Simulation summary

[DFT-r2SCAN] BaSrSiO4 in P212121: rms displacement along one axis at 298 K (Ba) = 0.084 Å, rms displacement along one axis at 298 K (Sr) = 0.081 Å, rms displacement along one axis at 298 K (Si) = 0.068 Å, rms displacement along one axis at 298 K (O) = 0.100 Å
[DFT-r2SCAN] monoclinic ZrF4 in No. 15: energy above hull = 6 meV/atom, cohesive energy = 5.88 eV/atom, density = 4.53 g/cm³; vs measured: cohesive energy 5.85 eV per atom (heats of formation), density 4.6 g/cm³ (monoclinic, single crystal)
[r2SCAN+U] monoclinic FeCaO2Cl in No. 12: formation energy = -2.37 eV/atom
[r2SCAN + spin-orbit coupling] tetragonal AlCd2AgTe4 in No. 121: undoped carriers of each sign (900 K) = 9e+15 per cm³